- perovskite SrTiO3:Ba (3 Ba_Sr per 4 f.u.), lowest arrangement found, (001) film at +3% biaxial strain, space group Pmm2, pseudocubic axes a ≤ b: PBEsol on r2SCAN+rVV10 geometries (remark: not checked against measurements; for one orientation of the dopants) ⟨Z*aa⟩ of Ba 2.83 e, mean Born effective charge Z*bb of Ba 2.83 e, average c-axis Born charge of barium 2.70 e, ⟨Z*aa⟩ of Sr 2.65 e, mean Born effective charge Z*bb of Sr 2.65 e, average c-axis Born charge of strontium 2.56 e
- perovskite BaTiO3 with 1 Al for Ti and 1 F for O in 8 formula units, lowest arrangement found, stress-free, space group Cm, pseudocubic axes a ≤ b ≤ c: PBEsol on r2SCAN+rVV10 geometries (remark: not checked against measurements) ⟨Z*aa⟩ of Ba 2.74 e, mean Born effective charge Z*bb of Ba 2.74 e, average c-axis Born charge of barium 2.90 e, ⟨Z*aa⟩ of Ti 6.52 e, mean Born effective charge Z*bb of Ti 6.52 e, average c-axis Born charge of titanium 5.45 e
- perovskite SrTiO3 with 1 Ba for Sr in 4 formula units, (111) film clamped to the lattice of SrRuO3, space group Pm, pseudocubic axes a ≤ b ≤ c: PBEsol on r2SCAN+rVV10 geometries (remark: not checked against measurements; for one orientation of the dopants) ⟨Z*aa⟩ of Ba 2.74 e, mean Born effective charge Z*bb of Ba 2.77 e, average c-axis Born charge of barium 2.77 e, ⟨Z*aa⟩ of Sr 2.57 e, mean Born effective charge Z*bb of Sr 2.57 e, average c-axis Born charge of strontium 2.57 e
- perovskite BaTiO3, (111) film at 0% biaxial strain, space group Cm, pseudocubic axes a ≤ b ≤ c: PBEsol on r2SCAN+rVV10 geometries (remark: not checked against measurements; functionals give different space groups) ⟨Z*aa⟩ of Ba 2.78 e, mean Born effective charge Z*bb of Ba 2.80 e, average c-axis Born charge of barium 2.80 e, ⟨Z*aa⟩ of Ti 6.33 e, mean Born effective charge Z*bb of Ti 6.14 e, average c-axis Born charge of titanium 6.15 e